| formula | symmetry | system | functional | remark | result |
|---|---|---|---|---|---|
| gaseous VCl3(NiPr2) | - | name: trichloro(diisopropylamido)vanadium | binary-encounter-Bethe (BEB) theory on Hartree-Fock orbitals with an ωB97M-V threshold | not checked against measurements; its ionization threshold is unsure | total electron ionization cross section at 70 eV 28.4 Å²; total electron ionization cross section at 100 eV 27.9 Å²; total electron ionization cross section at 200 eV 22.3 Å²; total electron ionization cross section at 500 eV 13.2 Å²; total electron ionization cross section at 1000 eV 8.00 Å² |
| amorphous In-Ga-Zn-O (In:Ga:Zn = 1:4:1) | - | Ga atom (bonded to 4 O; 2.58 Å from the defect) at an O vacancy holding two H (charge 0; as two H on metals; the missing O was bonded to 2 Ga and 1 Zn; nearest metals Ga at 1.8 Å, Ga at 2.4 Å, Zn at 2.6 Å, Ga at 3.0 Å and Ga at 3.6 Å) | r²SCAN | such values missed their lab check; a learned potential made the glass; includes a lasting rearrangement of the glass | ⁷¹Ga QCC (C_Q) 18.1 MHz; quadrupole asymmetry parameter η 0.51 |
| gallium zinc oxide (amorphous, 5 Ga per 1 Zn) | - | O atom (neighbours Ga at 1.90 Å (which has 4 O), Ga at 1.95 Å (5 O), Ga at 2.01 Å (5 O), Zn at 2.03 Å (5 O)), pristine, quenched model 1, 1 eV broadening, energies calibrated against the measured ZnO peak | r2SCAN with half a core hole | such values missed their lab check; a learned potential made the glass | onset energy of the oxygen K-edge NEXAFS spectrum at the 0.25 Mb level 533.49 eV; O K-edge absorption centroid position in the 528–548 eV window 539.54 eV; position of the 1st of 3 absorption peaks at the O K edge 535.5 eV; O K-edge absorption peak energy (2nd of 3 peaks) 537.8 eV; oxygen K-edge NEXAFS peak position (3rd peak out of 3) 540.6 eV |
| amorphous In-Ga-Zn-O (In:Ga:Zn = 3:2:1) | - | O atom (bonded to 2 In and 1 Ga; to 2 In and 2 Ga without the defect; 3.08 Å from the defect) at an O vacancy holding one H (charge -1; as H on metal; the missing O was bonded to 1 In, 2 Ga and 1 Zn; nearest metals Ga at 1.8 Å, In at 1.9 Å, Ga at 2.3 Å, Zn at 2.3 Å and Ga at 3.5 Å) | r²SCAN | not checked against measurements; a learned potential made the glass; metals trap two of the electrons, and in HSE06 such forms are almost never as stable as charge +1; without the cell's charged background, about 0.2 eV higher per unit of positive charge; with the core hole its sign may differ | O 1s binding energy shift in the initial-state approximation, relative to the O mean in the pristine film -0.22 eV; initial-state ΔBE(O 1s) vs. the same atom without the defect -0.02 eV |
| tetragonal ZrSiO4 | I4_1/amd | Ba at the Si position (BaSi) | r²SCAN | - | d_min(Ba–O), q = -1 2.13 Å; Ba displacement from the ideal lattice site, charge state -1 0.93 Å; d_min(Ba–O), q = -2 2.27 Å; Ba displacement from the ideal lattice site, charge state -2 1.00 Å |
| alpha-Al2O3 | R-3c | Au on Al's site, charge 0, spin 1, about C3 symmetry, nucleus: Al with 6 O at 1.82 to 1.99 Å, 3.25 Å from the atom with the most spin, mean of 3 alike | PBEsol on HSE06 geometries | the isotropic part lacks core polarization | isotropic ²⁷Al HFCC -1.85 MHz; axial part b of the aluminum-27 hyperfine interaction (A∥ = A_iso + 2b) 0.37 MHz |
| TiB2 | P6/mmm | Cl migration by the interstitial mechanism, at the highest saddle for diffusion within the (001) plane, Cl next to 4 B and 2 Ti | r²SCAN | - | closest Cl-B contact 1.84 Å; closest Cl-Ti contact 2.05 Å; d(Cl–nearest ideal B site) 1.50 Å; Cl jump distance 1.75 Å |
| amorphous In-Ga-Zn oxide (In:Ga:Zn = 1:3:6) | - | Zn atom (with a share of the trapped electrons; neighbours O at 1.94, 1.98 and 1.99 Å; nearest metal Zn at 2.39 Å; 3.46 Å from the defect) at interstitial H (charge -1; as a hydroxyl; nearest metals Zn at 2.2 Å, Zn at 2.4 Å, Ga at 2.4 Å, Zn at 2.7 Å and Zn at 2.8 Å) | r2SCAN ΔSCF | not checked against measurements; a learned potential made the glass; metals trap two of the electrons, and in HSE06 such forms are almost never as stable as charge +1; includes a lasting rearrangement of the glass; without the cell's charged background, about 0.2 eV higher per unit of positive charge | Zn 2p core-level binding energy shift relative to the Zn average in the defect-free film -0.41 eV |
| NiSi2 | - | large monolayer island on the (111) surface, fluorite structure, unreconstructed, Wulff shape at 0 K from the A step (close-packed, with a square microfacet), the B step (close-packed, with a triangular microfacet) and the open step along [11-2] | GGA-PBEsol | the same calculation in r2SCAN+rVV10 missed its lab check; not converged with the slab's thickness or the k-mesh | island shape anisotropy (largest width over smallest width) 1.15; A-step share of the island perimeter 0.0 %; fraction of the island perimeter occupied by B steps 98 %; ratio of total open [11-2] step length to island perimeter, L_open/L_tot 2 % |
| pristine copper (111) substrate | - | C atom (in C4H12N2Ti; bonded to 3 H and N; C-N 1.45 Å) of the adsorbed product of the step Ti(NMe2)3* → Ti(NMe2)2* + NMe2* (earlier: Ti(NMe2)4 dissociates at its bond to NMe2), adsorbed at a surface density of 1.14 × 10¹⁴ per cm² | PBEsol ΔSCF on r2SCAN+rVV10 geometries | its lab check passed, but had no case like this; the product may have lower forms | C 1s core-level binding energy (CLBE, Fermi-level reference, aligned to one measured peak) 285.89 eV |
| pristine ruthenium (0001) substrate | - | Cl atom (bonded to Nb) of intact adsorbed NbCl5, adsorbed at a surface density of 0.99 × 10¹⁴ per cm² | RPBE ΔSCF on r2SCAN+rVV10 geometries | not checked against measurements; a charge-transfer final state, so the main line may lie higher | ΔEB(Cl 2p3/2) + Φ(adsorbate-free surface), relative to the average over 5 Cl bonded to Nb in gaseous NbCl5 -3.34 eV |
| acetylacetone (enol) adsorbed on hydroxylated monoclinic ZrO2(-111), with 2.3 terminal OH, 2.3 bridging OH and 2.3 H2O per nm² | - | coverage 0.75 per nm², reacted: split into C5H7O2 (on Zr) and H (on O), 1 O-H bond opened | r2SCAN+rVV10 | not checked against measurements; other products may be lower | reactive chemisorption energy, gas-phase reference (negative = exothermic) -1.47 eV |
| O diffusion along the Σ11 (113)[1-10] symmetric tilt grain boundary in fcc Au | - | - | RPBE | the same calculation in r2SCAN missed its lab check | activation energy for migration of interstitial O along [1-10] 0.40 eV; activation energy for migration of interstitial O along [33-2] 0.51 eV |
| ZnSe (F-43m) with Ga on 6.25% of the Zn sites (1.4×10²¹ cm⁻³) | - | periodic array of neutral dopants, at the undoped r2SCAN lattice, no spin-orbit coupling | TASK on r2SCAN geometries | not checked against measurements; its carriers are neither clearly free nor bound | calculated ε̄_s(maj) − EV of the in-gap Ga s level, majority spin 2.44 eV; calculated E − EV at the bottom of the majority-spin Ga s gap level 2.21 eV; calculated E_top(Ga s, majority spin, in gap) − E_VBM 2.50 eV; occupancy of the majority-spin in-gap Ga s level 100 %; share on Ga of the majority-spin Ga s level in the gap 37 % |
| an extra V atom in amorphous Ru50Zr50 | - | relaxed from the largest voids, mean over sites | RPBE on r2SCAN geometries | not checked against measurements; a learned potential made the glass | dissolution energy relative to bulk V 0.22 eV |
| amorphous In-Ga-Zn-O (In:Ga:Zn = 10:1:1) | - | In atom (neighbours O at 2.12, 2.13, 2.13 and 2.15 Å; H at 1.95 Å; nearest metal In at 3.33 Å; 1.95 Å from the defect) at an O vacancy holding one H (charge +1; as H on metal; the missing O was bonded to 4 In; nearest metals In at 2.1 Å, In at 2.1 Å, In at 2.5 Å, In at 2.9 Å and Zn at 3.7 Å) | r2SCAN ΔSCF | not checked against measurements; a learned potential made the glass; without the cell's charged background, about 0.2 eV higher per unit of positive charge | In 3d core-level binding energy shift relative to the In average in the defect-free film 0.44 eV |
| Zn_6 on F-terminated TiN(111), F filling every site of the next N layer | - | lowest-energy structure found, unreacted with the surface | GGA-PBEsol | the same calculation in r2SCAN+rVV10 missed its lab check; a larger cell may hold a lower, longer shape; an idealized termination | Eb = [n E_adatom/slab − E_cluster/slab − (n − 1) E_slab]/n 0.38 eV; E_detach (one atom to an isolated adatom) 0.43 eV; per-atom energy with the bulk metal as zero 1.18 eV; E_bind per atom, free-atom reference (positive = stable) 0.40 eV; E_frag (4 + 2 atoms, fragments adsorbed) 0.63 eV; E_frag (3 + 3 atoms, fragments adsorbed) 1.15 eV |
| SiH2I2 adsorbed on GaN(0001), with OH on three in four of the top Ga atoms and H2O on the rest | - | coverage 0.95 per nm², intact | HSE06-D3//r2SCAN+rVV10 | not checked against measurements; the slab has an unscreened polarization field; the surface is metastable, as it has a lower form; at best metastable, as a reacted form is lower in r2SCAN+rVV10; a bond of the surface opens | E_slab+ads − E_slab − E_ads,free -1.06 eV |
| amorphous In-Ga-Zn-O (In:Ga:Zn = 4:1:1) | - | O atom (neighbours In at 2.11 Å (which has 5 O), In at 2.11 Å (4 O), In at 2.13 Å (6 O), Zn at 2.23 Å (3 O); 2.64 Å from the defect) at an O vacancy with one H 2.9 Å away (charge 0; as H on metal; the missing O was bonded to 3 In and 1 Zn; the metals nearest to the vacant site are In at 2.1 Å, In at 2.2 Å, Zn at 2.3 Å, In at 2.3 Å and In at 3.6 Å) | r²SCAN | a learned potential made the glass; it may ionize in a larger cell; this form is never the stable one in HSE06 | s-projected atomic spin population (PAW sphere) 0.009 electrons; p-projected spin density integrated over the atomic PAW sphere 0.036 electrons |
| Ga2O3 in the amorphous state | - | Ga atom (bonded to 5 O; 3.77 Å from the defect) at an O vacancy holding one H (charge +1; as H on metal; the missing O was bonded to 3 Ga; nearest metals Ga at 2.0 Å, Ga at 2.0 Å, Ga at 2.2 Å, Ga at 3.1 Å and Ga at 3.3 Å) | LAK on r2SCAN geometries | such values missed their lab check; a learned potential made the glass | ⁷¹Ga QCC (C_Q) 29.0 MHz |
| indium gallium oxide (amorphous, 2 In per 1 Ga) | - | In atom (with a share of the trapped electrons; neighbours O at 2.13, 2.17, 2.24 and 2.40 Å; nearest metal Ga at 2.99 Å; 4.08 Å from the defect) at interstitial H (charge -1; as a hydroxyl; nearest metals In at 2.4 Å, In at 2.5 Å, In at 2.5 Å, In at 2.9 Å and Ga at 3.2 Å) | r2SCAN ΔSCF | not checked against measurements; a learned potential made the glass; it may ionize in a larger cell; metals trap two of the electrons, and in HSE06 such forms are almost never as stable as charge +1; includes a lasting rearrangement of the glass; without the cell's charged background, about 0.2 eV higher per unit of positive charge | In 3d core-level binding energy shift relative to the In average in the defect-free film -0.85 eV |
| aqueous H2O2/HCl oxidation of the Si-H bond, with Si(SiH3)2F-H as a cluster model of silicon | - | multi-step oxidation pathway, 3 extra explicit waters, 1 mol L⁻¹ pre-associated etchant | PBE0-D3(BJ)/SMD//B3LYP-D4 | this method missed its lab check | effective activation Gibbs energy at 25 °C (maximum rise above the lowest preceding minimum, reactants included) 104.1 kJ mol⁻¹; common logarithm of the transition-state theory (TST) rate per bond per second with 1 molar pre-associated etchant at 25 °C -5.4 |
| monoclinic HfO2 | P2_1/c | Ba-vacancy pair (BaHf–VO), O site with Hf coordination number 3 and average bond distance 2.08 Å, supercell moment 0 μB for charge 0, 1 μB for charge -1 | HSE06 | - | configuration-coordinate difference ΔQ between the q = 0 and q = -1 equilibrium geometries 4.15 amu^½ Å; largest atomic displacement between the 0 and -1 charge states 0.39 Å |
| gaseous Mg(EtCp)F⁻ | - | doublet, anion of: (ethylcyclopentadienyl)fluoromagnesium | ωB97X-D3(BJ) | - | ZPE 3.852 eV |
| zinc-blende InP | F-43m | Y on In's site, in its lowest form at each charge | HSE06 | - | diagonal component of the isotropic elastic dipole tensor, P11 = P22 = P33 (charge state 0, positive for lattice expansion) 4.8 eV |
| ordered Hf0.5Zr0.5O2 | Pc | Al-Al pair (AlZr–AlZr), polar orthorhombic phase, Hf and Zr in alternate (001) planes, charge -1, spin 1/2, about C1 symmetry, nucleus: Al with 6 O at 1.87 to 2.04 Å, part of the defect, 1.87 Å from the atom with the most spin | DD-PBE0 on HSE06 geometries | this charge is never the stable one; the isotropic part lacks core polarization | isotropic ²⁷Al HFCC -28.8 MHz; axial part b of the aluminum-27 hyperfine interaction (A∥ = A_iso + 2b) 1.31 MHz |
| diamond (C) | - | substitutional Li (LiC), total magnetic moment 2 μB for q = +1 and 3 μB for q = 0 | HSE06 | the spin is unsure; such barriers missed their lab check, and real ones can be far lower | Marcus activation energy for hole capture by the defect in charge state 0 0.40 eV |
| 4H-SiC | - | Cl-Si pair (ClC–SiC), 4H polytype, charge +2, spin 1/2, on the hexagonal site of C and the quasi-cubic site of C, about Cs symmetry, nucleus: Cl with 4 Si at 2.23 to 2.54 Å, part of the defect, 2.54 Å from the atom with the most spin | DD-PBE0 on HSE06 geometries | - | ³⁵Cl NQCC 9.62 MHz; integrated spin magnetization in the atom's Voronoi volume 0.020 electrons |
| clean Si0.75Ge0.25(001)-2×1 | - | band of the symmetric Si-Cl stretch of Cl bonded to Si (mixed with the Si-Si stretch of SiH bonded to two Cl and Si; one mode per cell) at the reacting site after the step SiH2Cl2(g) → SiHCl2* + H* (at the two atoms of one dimer (bare Si and bare Si)), 2.4 nm² cell | r2SCAN+rVV10 | the product may have lower forms | relative weight of the specified vibration in the band 60 % |
| Si(100)-2×1 slab with the dangling bond of every dimer atom saturated by one H | - | reaction Si-H* + AlMeCl2 → Si-AlCl2* + CH4 (ligand exchange on a hydrogen-ended surface), periodic cell with a 1.18 nm² cross section | r2SCAN+rVV10 | not checked against measurements | energy barrier relative to the adsorbed reactants 1.29 eV; relative energy of the TS (separated reactants = 0) 0.62 eV; reverse barrier height measured from the adsorbed product state 1.41 eV; overall energy barrier including desorption (largest rise from any state to a subsequent one) 1.29 eV |
| wurtzite ZnO | P63mc | Cu on Zn's site next to Na on Zn's site, charge 0, spin 1, about Cs symmetry, nucleus: Zn with 4 O at 1.96 to 1.97 Å, 3.25 Å from the atom with the most spin, mean of 2 alike | PBEsol on HSE06 geometries | the isotropic part lacks core polarization | ⁶⁷Zn isotropic hyperfine interaction A_iso -3.61 MHz; Zn-67 anisotropic HFCC A_dip (A∥ = A_iso + 2A_dip) 0.73 MHz |
| clean InN(000-1) surface with indium adatoms in a (2×2) arrangement | - | reaction GaCl3(g) → GaCl2* + Cl* (dissociative adsorption; GaCl2 goes to the In adatom and Cl to the N rest atom) at an adatom and the nearest rest atom (bare In and bare N), 1.30 nm² slab cell | transition-state theory on RPBE//r2SCAN+rVV10 | r2SCAN+rVV10 missed its lab check on barriers; a higher saddle may lie on the way; a spin crossing wasn't calculated | log10(k/s⁻¹) from the adsorbed state at 400 °C -10.0; log10(k/s⁻¹) from the adsorbed state at 550 °C -5.6; log10(k/s⁻¹) from the adsorbed state at 700 °C -2.6 |